Relaxed structures from a DFT study of the reaction O-H* + CoCl2(tmeda) → O-CoCl(tmeda)* + HCl (first ligand exchange; tmeda = tetramethylethylenediamine) on α-cristobalite SiO2(101) with 4.9 single silanols per nm²

They can include metastable forms and reference structures, such as a clean host or a free molecule. Learned potentials proposed many of the starting structures, and made any amorphous part.

A slab (C6Cl2CoH32N2O64Si32, net moment 1 μB), relaxed in r2SCAN+rVV10 with the first 40 atoms held:
139
Lattice="12.8567 0 0 -2.0524 12.6918 0 0 0 27.5" pbc="T T F"
H 7.08 2.814 6
H 3.353 5.987 6
H -0.375 9.16 6
H 8.755 12.333 6
H 1.73 0.184 6.474
H 10.859 3.357 6.474
H 7.132 6.53 6.474
H 3.405 9.703 6.474
O 5.86 1.102 7.332
O 2.133 4.275 7.332
O 11.262 7.448 7.332
O 7.535 10.621 7.332
Si 6.589 2.542 7.355
Si 2.862 5.715 7.355
Si -0.866 8.888 7.355
Si 8.264 12.061 7.355
Si 2.254 0.295 7.843
O 9.267 0.518 7.773
Si 11.383 3.467 7.843
O 5.539 3.691 7.773
Si 7.656 6.64 7.843
O 1.812 6.864 7.773
Si 3.929 9.813 7.843
O 10.941 10.037 7.773
O 0 2.816 7.898
O 9.129 5.989 7.898
O 5.402 9.162 7.898
O 1.675 12.335 7.898
Si 5.232 0.017 8.345
O 2.383 1.84 8.29
Si 1.505 3.19 8.345
O 11.512 5.013 8.29
Si 10.634 6.363 8.345
O 7.785 8.186 8.29
Si 6.907 9.536 8.345
O 4.058 11.358 8.29
O 7.806 2.577 8.414
O 4.078 5.75 8.414
O 0.351 8.923 8.414
O 9.481 12.096 8.414
Si 1.645 8.065 8.849
Si 10.779 11.238 8.848
Si 9.109 1.721 8.851
O 10.408 2.678 8.864
Si 5.378 4.894 8.859
O 6.682 5.847 8.862
O 2.954 9.014 8.866
O -0.775 12.192 8.864
O 5.224 0.629 9.838
O 1.54 3.841 9.817
O 10.674 7.008 9.82
O 6.951 10.148 9.839
O 1.394 7.492 10.337
O 10.56 10.658 10.336
O 8.95 1.157 10.361
O 5.194 4.352 10.371
O 0.125 2.14 11.222
O 9.214 5.338 11.217
Si 4.6 0.382 11.308
Si 0.884 3.57 11.258
Si 10.005 6.751 11.257
O 5.5 8.484 11.257
Si 6.309 9.886 11.293
O 1.762 11.662 11.327
O -0.162 4.752 11.598
O 8.99 7.957 11.594
O 5.303 11.112 11.622
O 3.612 1.602 11.678
Si 9.451 1.384 11.886
Si 5.666 4.548 11.912
Si 1.908 7.656 11.859
Si 11.091 10.847 11.853
O 3.377 7.003 11.992
O -0.31 10.184 12.019
O 7.145 3.944 12.133
O 10.917 0.771 12.154
O -1.619 12.41 12.234
O 9.535 2.946 12.274
O 5.761 6.107 12.341
O 2.065 9.205 12.293
O 5.819 0.389 12.373
Si 12.481 1.104 12.369
O 2.041 3.599 12.381
Si 8.69 4.319 12.369
O 11.16 6.749 12.388
Si 4.88 7.462 12.354
O 7.455 9.885 12.435
Si 1.21 10.58 12.411
Si -0.387 5.874 12.745
Si 5.107 12.279 12.72
O 8.411 0.59 12.843
Si 3.359 2.752 12.796
O 0.891 6.861 12.836
Si 8.813 9.058 12.771
O 10.037 10.11 12.83
O 4.631 3.748 12.858
O -0.121 1.773 13.836
O 8.902 5.028 13.825
O 4.986 8.246 13.771
O 1.326 11.219 13.883
H 0.797 1.744 14.148
H 9.817 5.058 14.139
H 4.619 10.606 14.144
O 2.959 2.118 14.231
O -0.74 5.146 14.161
H 8.522 7.387 14.213
O 8.71 8.333 14.215
O 5.017 11.496 14.175
H -0.378 4.263 14.296
H 4.277 8.284 14.428
H 1.866 10.794 14.574
H 3.639 1.591 14.69
H 7.47 11.505 14.743
H 6.401 9.433 15.229
Cl 5.602 1.072 15.564
C 7.578 11.745 15.798
H 9.542 0.133 15.925
Cl 3.341 9.894 15.976
H 8.566 11.414 16.139
Co 4.7 11.945 16.107
C 6.593 9.614 16.282
H 7.597 9.249 16.519
N 6.511 11.063 16.564
H 5.845 9.083 16.867
H 4.522 0.152 18.02
H 7.957 1.182 18.028
H 6.271 1.674 18.036
C 6.705 11.288 18.017
N 4.488 12.289 18.061
H 2.758 11.11 18.247
H 7.188 12.256 18.157
C 6.978 0.958 18.445
H 7.373 10.529 18.438
H 4.872 10.298 18.538
C 3.095 12.107 18.519
C 5.356 11.265 18.691
H 7.015 1.041 19.537
H 3.042 12.246 19.605
H 5.44 11.447 19.77

A slab (C6Cl2CoH32N2O64Si32, net moment 3 μB), relaxed in r2SCAN+rVV10 with the first 40 atoms held:
139
Lattice="12.8567 0 0 -2.0524 12.6918 0 0 0 27.5" pbc="T T F"
H 7.08 2.814 6
H 3.353 5.987 6
H -0.375 9.16 6
H 8.755 12.333 6
H 1.73 0.184 6.474
H 10.859 3.357 6.474
H 7.132 6.53 6.474
H 3.405 9.703 6.474
O 5.86 1.102 7.332
O 2.133 4.275 7.332
O 11.262 7.448 7.332
O 7.535 10.621 7.332
Si 6.589 2.542 7.355
Si 2.862 5.715 7.355
Si -0.866 8.888 7.355
Si 8.264 12.061 7.355
Si 2.254 0.295 7.843
O 9.267 0.518 7.773
Si 11.383 3.467 7.843
O 5.539 3.691 7.773
Si 7.656 6.64 7.843
O 1.812 6.864 7.773
Si 3.929 9.813 7.843
O 10.941 10.037 7.773
O 0 2.816 7.898
O 9.129 5.989 7.898
O 5.402 9.162 7.898
O 1.675 12.335 7.898
Si 5.232 0.017 8.345
O 2.383 1.84 8.29
Si 1.505 3.19 8.345
O 11.512 5.013 8.29
Si 10.634 6.363 8.345
O 7.785 8.186 8.29
Si 6.907 9.536 8.345
O 4.058 11.358 8.29
O 7.806 2.577 8.414
O 4.078 5.75 8.414
O 0.351 8.923 8.414
O 9.481 12.096 8.414
Si 1.645 8.065 8.848
Si 10.777 11.237 8.848
Si 9.108 1.72 8.853
O 10.408 2.677 8.863
Si 5.379 4.896 8.858
O 6.683 5.847 8.862
O 2.954 9.014 8.866
O -0.775 12.191 8.864
O 5.225 0.625 9.841
O 1.54 3.823 9.827
O 10.664 7.007 9.821
O 6.978 10.154 9.831
O 1.398 7.487 10.335
O 10.546 10.657 10.334
O 8.939 1.157 10.361
O 5.194 4.375 10.378
O 0.103 2.133 11.233
O 9.233 5.317 11.225
O 5.505 8.489 11.224
Si 4.594 0.381 11.309
Si 0.881 3.554 11.269
Si 10.004 6.742 11.262
Si 6.311 9.895 11.269
O 1.727 11.675 11.315
O -0.155 4.748 11.605
O 8.975 7.934 11.614
O 5.297 11.116 11.563
O 3.624 1.617 11.677
Si 9.42 1.362 11.895
Si 5.661 4.575 11.919
Si 1.905 7.664 11.858
Si 11.071 10.839 11.852
O 3.38 7.024 12.004
O -0.329 10.175 12.01
O 7.138 3.968 12.144
O 10.892 0.756 12.156
O -1.64 12.4 12.243
O 9.504 2.922 12.299
Si 4.885 7.493 12.341
O 2.051 9.216 12.28
O 5.796 0.357 12.389
Si 12.453 1.093 12.374
O 2.026 3.567 12.406
Si 8.688 4.313 12.381
O 5.756 6.133 12.364
O 11.167 6.751 12.386
O 7.44 9.885 12.428
Si 1.188 10.585 12.394
Si -0.382 5.874 12.746
Si 5.081 12.228 12.72
O 8.381 0.554 12.837
Si 3.371 2.755 12.806
O 0.895 6.863 12.837
Si 8.79 9.05 12.777
O 10.021 10.093 12.828
O 4.62 3.779 12.858
O 4.98 8.346 13.731
O -0.157 1.758 13.845
O 8.908 5.029 13.832
O 1.303 11.219 13.872
H 4.865 10.415 13.986
H 9.823 5.054 14.147
O 4.966 11.374 14.121
H 0.753 1.708 14.173
O -0.735 5.152 14.165
H 8.512 7.39 14.232
O 8.658 8.343 14.229
O 3.031 2.116 14.254
H -0.377 4.267 14.301
H 4.315 8.266 14.428
H 1.815 10.748 14.549
H 3.75 1.648 14.713
H 7.313 11.936 14.872
H 6.605 9.743 15.351
Cl 5.783 1.111 15.585
C 7.34 12.217 15.921
H 9.098 0.571 16.009
Cl 3.216 9.755 16
Co 4.346 11.747 16.234
H 8.36 12.084 16.3
C 6.717 9.952 16.411
H 7.753 9.737 16.696
N 6.396 11.369 16.677
H 6.039 9.302 16.963
C 6.52 11.657 18.123
H 8.751 0.035 18.236
H 5.286 1.201 18.401
H 7.033 1.213 18.362
H 1.997 11.874 18.443
N 4.087 11.981 18.371
H 7.393 11.138 18.54
H 2.82 10.322 18.618
H 5.073 10.187 18.744
C 6.172 0.702 18.785
C 5.267 11.254 18.878
C 2.854 11.373 18.891
H 6.198 0.774 19.881
H 5.402 11.435 19.954
H 2.802 11.48 19.983

A slab (C6Cl2CoH32N2O64Si32, net moment 3 μB), relaxed in r2SCAN+rVV10 with the first 40 atoms held:
139
Lattice="12.8567 0 0 -2.0524 12.6918 0 0 0 27.5" pbc="T T F"
H 7.08 2.814 6
H 3.353 5.987 6
H -0.375 9.16 6
H 8.755 12.333 6
H 1.73 0.184 6.474
H 10.859 3.357 6.474
H 7.132 6.53 6.474
H 3.405 9.703 6.474
O 5.86 1.102 7.332
O 2.133 4.275 7.332
O 11.262 7.448 7.332
O 7.535 10.621 7.332
Si 6.589 2.542 7.355
Si 2.862 5.715 7.355
Si -0.866 8.888 7.355
Si 8.264 12.061 7.355
Si 2.254 0.295 7.843
O 9.267 0.518 7.773
Si 11.383 3.467 7.843
O 5.539 3.691 7.773
Si 7.656 6.64 7.843
O 1.812 6.864 7.773
Si 3.929 9.813 7.843
O 10.941 10.037 7.773
O 0 2.816 7.898
O 9.129 5.989 7.898
O 5.402 9.162 7.898
O 1.675 12.335 7.898
Si 5.232 0.017 8.345
O 2.383 1.84 8.29
Si 1.505 3.19 8.345
O 11.512 5.013 8.29
Si 10.634 6.363 8.345
O 7.785 8.186 8.29
Si 6.907 9.536 8.345
O 4.058 11.358 8.29
O 7.806 2.577 8.414
O 4.078 5.75 8.414
O 0.351 8.923 8.414
O 9.481 12.096 8.414
Si 10.777 11.236 8.85
Si 9.108 1.721 8.851
O 10.408 2.678 8.864
Si 5.379 4.893 8.852
O 6.68 5.85 8.862
Si 1.649 8.066 8.853
O 2.953 9.02 8.863
O -0.776 12.19 8.865
O 5.214 0.635 9.837
O 1.527 3.821 9.829
O 10.665 7.011 9.82
O 6.945 10.18 9.822
O 10.542 10.649 10.335
O 8.943 1.153 10.357
O 5.206 4.323 10.353
O 1.452 7.498 10.353
O 9.215 5.336 11.222
O 5.461 8.531 11.216
Si 4.562 0.415 11.3
O 0.09 2.152 11.264
Si 0.869 3.574 11.276
Si 9.994 6.755 11.257
Si 6.265 9.934 11.257
O 1.692 11.711 11.314
O -0.158 4.781 11.602
O 8.964 7.952 11.596
O 5.255 11.151 11.582
O 3.598 1.658 11.657
Si 9.427 1.374 11.887
Si 5.683 4.554 11.885
Si 1.934 7.703 11.887
Si 11.058 10.831 11.859
O -0.341 10.176 12.031
O 7.152 3.938 12.141
O 3.408 7.084 12.104
O 10.886 0.751 12.168
O 5.812 6.126 12.238
O -1.658 12.394 12.239
O 9.535 2.936 12.272
Si 4.947 7.483 12.35
O 2.054 9.263 12.285
O 5.764 0.407 12.382
Si 12.448 1.092 12.39
O 2.015 3.602 12.411
Si 8.697 4.312 12.374
O 11.15 6.773 12.389
O 7.416 9.938 12.396
Si 1.173 10.618 12.403
Si -0.382 5.912 12.741
Si 8.739 9.072 12.743
Si 5.053 12.289 12.714
O 8.366 0.593 12.83
Si 3.366 2.791 12.799
O 4.621 3.81 12.84
O 0.889 6.904 12.832
O 10.005 10.072 12.833
O 8.939 5.017 13.828
O 5.139 8.181 13.81
O -0.158 1.728 13.87
O 1.288 11.281 13.864
H 9.853 4.985 14.147
H 4.569 10.612 14.146
H 0.753 1.681 14.195
O 3.046 2.152 14.249
O -0.742 5.2 14.164
H 6.038 8.163 14.163
O 8.407 8.342 14.165
O 4.939 11.51 14.162
H 8.706 7.43 14.261
H -0.292 4.374 14.368
H 1.773 10.854 14.592
H 3.804 1.781 14.737
H 7.281 12.405 15.026
H 6.621 10.191 15.454
Cl 5.887 1.536 15.554
C 7.321 12.643 16.087
H 9.086 0.994 16.219
Cl 3.141 10.237 16.214
Co 4.395 12.145 16.17
H 8.346 12.493 16.446
C 6.706 10.361 16.525
H 7.733 10.138 16.834
N 6.378 11.772 16.818
H 6.009 9.701 17.039
H 7.202 1.689 18.259
H 5.463 1.842 18.33
C 6.468 12.021 18.274
H 8.793 0.374 18.421
N 4.079 12.553 18.36
H 1.99 12.674 18.353
C 6.306 1.276 18.717
H 2.632 11.058 18.656
H 7.268 11.414 18.715
H 4.865 10.681 18.79
C 5.144 11.726 18.945
C 2.771 12.114 18.865
H 6.361 1.392 19.809
H 2.694 12.296 19.947
H 5.227 11.896 20.03

A slab (C6Cl2CoH32N2O64Si32, net moment 3 μB), relaxed in r2SCAN+rVV10 with the first 40 atoms held:
139
Lattice="12.8567 0 0 -2.0524 12.6918 0 0 0 27.5" pbc="T T F"
H 7.08 2.814 6
H 3.353 5.987 6
H -0.375 9.16 6
H 8.755 12.333 6
H 1.73 0.184 6.474
H 10.859 3.357 6.474
H 7.132 6.53 6.474
H 3.405 9.703 6.474
O 5.86 1.102 7.332
O 2.133 4.275 7.332
O 11.262 7.448 7.332
O 7.535 10.621 7.332
Si 6.589 2.542 7.355
Si 2.862 5.715 7.355
Si -0.866 8.888 7.355
Si 8.264 12.061 7.355
Si 2.254 0.295 7.843
O 9.267 0.518 7.773
Si 11.383 3.467 7.843
O 5.539 3.691 7.773
Si 7.656 6.64 7.843
O 1.812 6.864 7.773
Si 3.929 9.813 7.843
O 10.941 10.037 7.773
O 0 2.816 7.898
O 9.129 5.989 7.898
O 5.402 9.162 7.898
O 1.675 12.335 7.898
Si 5.232 0.017 8.345
O 2.383 1.84 8.29
Si 1.505 3.19 8.345
O 11.512 5.013 8.29
Si 10.634 6.363 8.345
O 7.785 8.186 8.29
Si 6.907 9.536 8.345
O 4.058 11.358 8.29
O 7.806 2.577 8.414
O 4.078 5.75 8.414
O 0.351 8.923 8.414
O 9.481 12.096 8.414
Si 9.108 1.722 8.845
Si 10.776 11.237 8.849
O 10.409 2.677 8.863
Si 5.38 4.894 8.855
O 6.682 5.849 8.862
Si 1.647 8.065 8.854
O 2.953 9.017 8.864
O -0.775 12.189 8.865
O 5.263 0.626 9.837
O 1.535 3.792 9.846
O 10.664 7.01 9.82
O 6.927 10.174 9.828
O 8.932 1.145 10.342
O 1.424 7.502 10.35
O 10.531 10.661 10.337
O 5.206 4.336 10.36
O 9.231 5.315 11.215
O 5.496 8.49 11.231
Si 4.588 0.375 11.278
O 0.077 2.116 11.262
Si 0.881 3.525 11.294
Si 10.004 6.737 11.259
Si 6.274 9.907 11.277
O 1.708 11.676 11.262
O 3.606 1.613 11.602
O -0.129 4.737 11.639
O 8.972 7.924 11.616
O 5.248 11.104 11.636
Si 9.409 1.359 11.87
Si 5.684 4.541 11.896
Si 1.928 7.689 11.879
Si 11.054 10.818 11.859
O 3.403 7.063 12.038
O -0.341 10.165 11.999
O 10.862 0.71 12.144
O 7.159 3.93 12.134
O 9.541 2.917 12.265
O 5.79 6.101 12.303
O 2.038 9.244 12.298
O -1.659 12.378 12.274
O 5.735 0.341 12.417
Si 12.416 1.064 12.386
O 2.017 3.492 12.448
Si 8.706 4.296 12.369
O 11.169 6.746 12.379
Si 4.929 7.466 12.361
O 7.438 9.919 12.4
Si 1.173 10.606 12.367
O 8.333 0.599 12.803
Si 3.4 2.711 12.781
O 4.63 3.754 12.831
Si -0.37 5.889 12.754
O 0.904 6.875 12.836
Si 8.752 9.048 12.763
O 10.019 10.051 12.837
Si 5.049 12.253 12.758
O 8.948 4.998 13.823
O 5.009 8.189 13.81
O -0.238 1.714 13.871
O 1.325 11.211 13.858
H 1.21 12.153 14.016
H 9.863 4.981 14.139
H 0.657 1.669 14.228
O 3.186 1.959 14.204
O -0.747 5.199 14.184
O 8.455 8.339 14.196
O 5.011 11.56 14.24
H 8.703 7.411 14.285
H 5.822 8.157 14.322
H -0.301 4.376 14.405
H 4.626 10.674 14.357
H 3.993 1.818 14.744
H 9.582 0.329 14.766
H 7.264 10.738 15.351
Cl 5.949 1.53 15.634
C 9.675 0.648 15.8
H 9.192 1.619 15.911
H 10.74 0.731 16.048
Co 4.86 12.274 16.308
C 7.518 11.014 16.373
H 8.609 11.029 16.481
Cl 4.234 10.138 16.723
N 6.959 12.35 16.669
H 7.085 10.273 17.042
C 9.242 0.002 18.092
H 7.539 2.098 18.119
H 9.351 1.084 18.163
H 5.826 1.968 18.439
H 8.13 12.253 18.44
N 6.827 0.132 18.477
C 6.8 1.58 18.726
H 2.713 12.604 18.767
H 5.923 11.144 18.883
H 3.661 11.139 19.049
C 6.034 12.228 18.951
C 3.641 12.216 19.187
H 6.981 1.79 19.789
H 6.222 12.49 20.004
H 3.679 12.461 20.258

A slab (H16O64Si32), relaxed in r2SCAN+rVV10 with the first 40 atoms held:
112
Lattice="12.8567 0 0 -2.0524 12.6918 0 0 0 27.5" pbc="T T F"
H 7.08 2.814 6
H 3.353 5.987 6
H -0.375 9.16 6
H 8.755 12.333 6
H 1.73 0.184 6.474
H 10.859 3.357 6.474
H 7.132 6.53 6.474
H 3.405 9.703 6.474
O 5.86 1.102 7.332
O 2.133 4.275 7.332
O 11.262 7.448 7.332
O 7.535 10.621 7.332
Si 6.589 2.542 7.355
Si 2.862 5.715 7.355
Si -0.866 8.888 7.355
Si 8.264 12.061 7.355
Si 2.254 0.294 7.843
O 9.266 0.518 7.774
Si 11.383 3.467 7.843
O 5.539 3.691 7.774
Si 7.656 6.64 7.843
O 1.812 6.864 7.774
Si 3.929 9.813 7.843
O 10.942 10.037 7.774
O 0 2.816 7.898
O 9.129 5.989 7.898
O 5.402 9.162 7.898
O 1.675 12.335 7.898
Si 5.232 0.017 8.345
O 2.383 1.84 8.29
Si 1.505 3.19 8.345
O 11.512 5.013 8.29
Si 10.634 6.363 8.345
O 7.785 8.186 8.29
Si 6.907 9.536 8.345
O 4.058 11.358 8.29
O 7.806 2.577 8.414
O 4.078 5.75 8.414
O 0.351 8.923 8.414
O 9.48 12.096 8.414
Si 9.102 1.719 8.846
O 10.409 2.669 8.866
Si 5.378 4.892 8.854
O 6.68 5.848 8.863
Si 1.649 8.066 8.853
O 2.954 9.018 8.864
Si 10.779 11.24 8.85
O -0.774 12.193 8.865
O 5.271 0.65 9.828
O 1.548 3.805 9.836
O 10.645 6.999 9.829
O 6.94 10.168 9.828
O 8.875 1.128 10.332
O 5.191 4.323 10.352
O 1.435 7.508 10.353
O 10.582 10.68 10.352
O 1.811 11.629 11.226
Si 4.625 0.367 11.274
O 0.099 2.158 11.277
Si 0.919 3.557 11.297
O 9.27 5.311 11.285
Si 10.025 6.743 11.296
O 5.515 8.479 11.254
Si 6.307 9.889 11.28
O 3.595 1.551 11.641
O -0.086 4.77 11.637
O 5.265 11.078 11.632
O 8.999 7.933 11.668
Si 9.419 1.318 11.841
Si 5.702 4.499 11.881
Si 1.964 7.671 11.875
Si 11.093 10.859 11.876
O 10.881 0.652 11.988
O 3.436 7.033 12.021
O 7.176 3.871 12.065
O -0.288 10.233 12.056
O 9.56 2.871 12.239
Si 12.396 1.085 12.344
O 5.812 6.056 12.3
O 2.099 9.231 12.303
O -1.643 12.417 12.306
O 5.792 0.359 12.398
O 2.083 3.536 12.416
Si 8.713 4.246 12.378
O 11.217 6.766 12.387
Si 4.966 7.423 12.362
O 7.468 9.911 12.398
Si 1.248 10.603 12.351
Si 5.083 12.227 12.748
O 8.397 0.539 12.834
Si 3.415 2.688 12.79
O 4.668 3.705 12.83
Si -0.333 5.9 12.772
Si 8.802 9.079 12.803
O 10.067 10.082 12.843
O 0.943 6.893 12.854
O 12.522 1.816 13.798
O 1.379 11.316 13.816
O 8.838 4.853 13.874
O 5.183 8.035 13.852
H 4.956 8.956 14.018
H 3.091 1.045 14.246
O 3.272 1.99 14.243
H 9.722 5.054 14.204
O -0.675 5.194 14.195
H 2.249 11.285 14.227
O 4.863 11.456 14.176
O 8.659 8.467 14.29
H -0.285 4.329 14.358
H 7.899 7.903 14.463
H 12.511 1.264 14.582
H 5.255 11.848 14.959

A slab (C6ClCoH31N2O64Si32, net moment 3 μB), relaxed in r2SCAN+rVV10 with the first 40 atoms held:
137
Lattice="12.8567 0 0 -2.0524 12.6918 0 0 0 27.5" pbc="T T F"
H 7.08 2.814 6
H 3.353 5.987 6
H -0.375 9.16 6
H 8.755 12.333 6
H 1.73 0.184 6.474
H 10.859 3.357 6.474
H 7.132 6.53 6.474
H 3.405 9.703 6.474
O 5.86 1.102 7.332
O 2.133 4.275 7.332
O 11.262 7.448 7.332
O 7.535 10.621 7.332
Si 6.589 2.542 7.355
Si 2.862 5.715 7.355
Si -0.866 8.888 7.355
Si 8.264 12.061 7.355
Si 2.254 0.295 7.843
O 9.267 0.518 7.773
Si 11.383 3.467 7.843
O 5.539 3.691 7.773
Si 7.656 6.64 7.843
O 1.812 6.864 7.773
Si 3.929 9.813 7.843
O 10.941 10.037 7.773
O 0 2.816 7.898
O 9.129 5.989 7.898
O 5.402 9.162 7.898
O 1.675 12.335 7.898
Si 5.232 0.017 8.345
O 2.383 1.84 8.29
Si 1.505 3.19 8.345
O 11.512 5.013 8.29
Si 10.634 6.363 8.345
O 7.785 8.186 8.29
Si 6.907 9.536 8.345
O 4.058 11.358 8.29
O 7.806 2.577 8.414
O 4.078 5.75 8.414
O 0.351 8.923 8.414
O 9.481 12.096 8.414
Si 5.378 4.89 8.849
Si 1.652 8.064 8.85
Si 9.107 1.719 8.856
O 10.407 2.678 8.861
O 6.678 5.848 8.863
O 2.95 9.023 8.864
Si 10.778 11.239 8.851
O -0.773 12.191 8.865
O 5.22 0.649 9.829
O 1.525 3.847 9.815
O 10.662 7.019 9.818
O 6.918 10.172 9.824
O 5.196 4.285 10.336
O 1.48 7.471 10.346
O 8.94 1.161 10.361
O 10.565 10.678 10.352
O 0.085 2.188 11.247
O 9.173 5.388 11.226
Si 4.592 0.487 11.305
Si 0.852 3.615 11.254
Si 9.974 6.794 11.253
O 5.397 8.632 11.309
Si 6.227 10.027 11.274
O 1.692 11.793 11.366
O 5.274 11.286 11.55
O 3.597 1.725 11.619
O -0.179 4.82 11.573
O 8.967 8.011 11.58
Si 9.393 1.397 11.901
Si 5.67 4.568 11.859
Si 1.93 7.712 11.882
Si 11.047 10.888 11.883
O 5.797 6.155 12.114
O -0.344 10.255 12.101
O 10.871 0.796 12.173
O 9.527 2.976 12.24
O 7.131 3.958 12.155
O 3.393 7.114 12.201
O 2.028 9.286 12.218
O -1.674 12.451 12.272
O 5.759 0.513 12.407
Si 12.422 1.153 12.389
O 2.005 3.673 12.382
Si 8.679 4.34 12.367
O 11.127 6.799 12.392
Si 4.95 7.502 12.378
O 7.409 10.002 12.385
Si 1.195 10.652 12.394
Si -0.404 5.934 12.727
Si 8.719 9.128 12.728
Si 3.345 2.846 12.765
O 4.605 3.858 12.849
O 0.861 6.942 12.83
O 9.997 10.114 12.847
Si 5.021 12.316 12.802
O 8.339 0.658 12.861
O -0.173 1.838 13.849
O 8.916 5.038 13.827
O 5.227 8.018 13.899
O 1.453 11.097 13.942
H 0.749 1.84 14.149
H 9.829 5.004 14.147
O -0.729 5.198 14.147
H 6.154 8.231 14.084
O 8.367 8.38 14.14
O 2.954 2.177 14.188
H 8.672 7.469 14.231
O 4.824 11.535 14.154
H -0.389 4.303 14.26
H 1.301 11.997 14.258
H 3.6 1.721 14.759
H 3.141 8.175 14.868
H 1.491 8.839 14.854
C 2.293 8.467 15.483
Co 3.653 11.239 15.563
H 6.729 11.01 15.68
H 1.932 7.596 16.044
H 6.065 9.415 15.986
Cl 4.491 0.37 16.171
N 2.708 9.537 16.413
H 0.792 10.383 16.466
C 6.332 10.359 16.455
H 4.413 8.384 16.739
H 8.003 0.219 16.877
N 5.14 10.993 17.046
C 1.517 9.975 17.167
H 7.09 10.177 17.227
C 3.735 8.996 17.336
H 1.077 9.122 17.699
C 5.525 12.274 17.651
H 1.776 10.758 17.876
C 4.498 10.107 18.033
H 6.694 0.074 18.055
H 3.265 8.336 18.078
H 6.268 12.125 18.446
H 3.819 10.719 18.631
H 5.243 9.677 18.718

A slab (C6ClCoH31N2O64Si32, net moment 3 μB), relaxed in r2SCAN+rVV10 with the first 40 atoms held:
137
Lattice="12.8567 0 0 -2.0524 12.6918 0 0 0 27.5" pbc="T T F"
H 7.08 2.814 6
H 3.353 5.987 6
H -0.375 9.16 6
H 8.755 12.333 6
H 1.73 0.184 6.474
H 10.859 3.357 6.474
H 7.132 6.53 6.474
H 3.405 9.703 6.474
O 5.86 1.102 7.332
O 2.133 4.275 7.332
O 11.262 7.448 7.332
O 7.535 10.621 7.332
Si 6.589 2.542 7.355
Si 2.862 5.715 7.355
Si -0.866 8.888 7.355
Si 8.264 12.061 7.355
Si 2.254 0.295 7.843
O 9.267 0.518 7.773
Si 11.383 3.467 7.843
O 5.539 3.691 7.773
Si 7.656 6.64 7.843
O 1.812 6.864 7.773
Si 3.929 9.813 7.843
O 10.941 10.037 7.773
O 0 2.816 7.898
O 9.129 5.989 7.898
O 5.402 9.162 7.898
O 1.675 12.335 7.898
Si 5.232 0.017 8.345
O 2.383 1.84 8.29
Si 1.505 3.19 8.345
O 11.512 5.013 8.29
Si 10.634 6.363 8.345
O 7.785 8.186 8.29
Si 6.907 9.536 8.345
O 4.058 11.358 8.29
O 7.806 2.577 8.414
O 4.078 5.75 8.414
O 0.351 8.923 8.414
O 9.481 12.096 8.414
Si 5.373 4.889 8.844
Si 1.654 8.065 8.847
Si 9.106 1.72 8.857
O 10.407 2.678 8.862
O 6.68 5.841 8.866
O 2.951 9.025 8.864
Si 10.779 11.24 8.852
O -0.773 12.191 8.864
O 5.238 0.652 9.827
O 1.525 3.848 9.815
O 10.672 6.987 9.834
O 6.93 10.17 9.825
O 5.132 4.285 10.321
O 1.494 7.465 10.339
O 8.935 1.175 10.368
O 10.574 10.681 10.356
O 0.113 2.17 11.246
Si 4.617 0.462 11.301
Si 0.874 3.601 11.263
O 9.198 5.371 11.281
Si 10.025 6.764 11.29
O 5.473 8.568 11.301
Si 6.262 9.987 11.282
O 1.722 11.766 11.333
O 3.613 1.685 11.632
O -0.158 4.794 11.61
O 9.021 7.987 11.613
O 5.278 11.218 11.579
Si 5.666 4.515 11.828
Si 9.399 1.371 11.909
Si 1.969 7.703 11.866
Si 11.075 10.881 11.883
O 7.127 3.851 11.992
O 10.885 0.78 12.144
O 5.831 6.089 12.137
O -0.314 10.245 12.086
O 3.434 7.091 12.164
O 2.076 9.277 12.202
O 9.511 2.94 12.318
Si 8.637 4.294 12.345
O -1.652 12.442 12.284
O 5.783 0.473 12.405
Si 12.434 1.14 12.383
O 2.042 3.648 12.375
O 11.177 6.758 12.424
Si 4.994 7.451 12.37
O 7.449 9.979 12.386
Si 1.228 10.634 12.371
Si 8.762 9.115 12.745
Si 3.364 2.808 12.775
Si -0.337 5.915 12.772
O 0.904 6.955 12.823
Si 5.035 12.268 12.815
O 8.363 0.599 12.863
O 4.641 3.802 12.857
O 10.036 10.107 12.857
O -0.203 1.833 13.846
O 8.748 5.044 13.795
O 5.251 7.976 13.892
O 1.494 11.093 13.917
H 6.175 8.194 14.084
H 0.714 1.871 14.158
O 2.966 2.146 14.198
H -0.528 4.254 14.241
O -0.47 5.216 14.227
O 8.409 8.381 14.165
O 4.833 11.516 14.183
H 1.29 11.984 14.228
H 8.76 7.489 14.273
H 8.705 4.491 14.578
H 3.605 1.685 14.772
H 3.109 8.127 14.843
H 1.463 8.797 14.791
C 2.247 8.42 15.438
Co 3.622 11.182 15.551
H 6.693 10.877 15.716
H 1.866 7.548 15.984
H 5.98 9.3 16.009
Cl 4.497 0.332 16.19
N 2.643 9.486 16.382
H 0.734 10.347 16.384
C 6.267 10.235 16.484
H 4.319 8.304 16.758
H 8.006 0.101 16.901
C 1.435 9.931 17.104
N 5.085 10.901 17.059
C 3.638 8.933 17.333
H 7.01 10.031 17.266
H 0.973 9.08 17.619
C 5.496 12.171 17.67
H 1.681 10.71 17.822
C 4.405 10.036 18.039
H 3.139 8.288 18.068
H 4.621 12.688 18.058
H 6.222 12.001 18.476
H 3.723 10.666 18.614
H 5.125 9.599 18.745
